Calculations on perovskite SrTiO3 with 1 Pb for Sr in 8 formula units (stress-free, space group R3) with r²SCAN+rVV10 (remark: not checked against measurements) yield an average Sr bond length of 2.742 Å, a length of the shortest bond to any strontium atom of 2.643 Å, an effective coordination number (ECN) of strontium of 11.6, a max. Sr displacement from ideal site of 0.08 Å, an average Pb bond length of 2.755 Å and a length of the shortest bond to any lead atom of 2.653 Å.